Simulation summary

Formula & Symmetry & observed & Method & Remark & Bulk modulus B [GPa] \\
\hline
cubic ZrO2 & Fm-3m & ZrO2 (cubic, Fm-3m): bulk modulus = 239 GPa (film, nanostructure, nanocrystalline, 5-10 nm grains, stabilizer-free, derived from indentation, nanoindentation) & DFT (PBEsol) & - & 254 \\
MgCdSeTe & P4/mmm & - & PET-OMAD-S (machine-learned potential) & - & 61 \\
YLaSe3 & P3m1 & - & MACE-MPA-0 (machine-learned potential) & - & 53 \\
Al2GaInN4 & P-42m & - & DFT (PBE) & - & 167 \\
GaAs & P63/mmc & GaAs (F-43m): bulk modulus = 76.9 GPa & GFN1-xTB (tight binding) & - & 66 \\
Mg2Cd3S4Te & I-4m2 & - & PET-OMat-S (machine-learned potential) & - & 49 \\
hexagonal diamond Sn & P63/mmc & Sn (I41/amd): bulk modulus = 52 GPa (commercial purity) & optB86b-vdW & - & 40 \\
Al4AsSb3 & I-42m & - & DFT (PBEsol) & - & 58 \\
dhcp Al & P63/mmc & Al (Fm-3m): bulk modulus = 75.5 GPa (99.996% purity) & EAM (force field) & - & 72 \\
Hf3InN4 & Pm-3m & - & DFT (PBEsol) & - & 242 \\
ordered HgS0.5Se0.5 & P-4m2 & - & PBE+D4 & - & 51 \\
InS & Fm-3m & - & PET-MAD-S 1.6 (machine-learned potential) & - & 54 \\
Ga2Zn2O5 & P63/mmc & - & SevenNet-0 (machine-learned potential) & - & 156 \\
B4NPAs2 & P-42m & - & GFN1-xTB (tight binding) & - & 186 \\
IrCoGeSi & Pmn21 & - & MACE-MPA-0 (machine-learned potential) & doubtful: it relaxed to a cell whose proportions differ from the given one's by over 8% & 173 \\
Hf3SSe5 & P3m1 & - & PET-OMAD-S+D3(BJ) (machine-learned potential) & - & 44 \\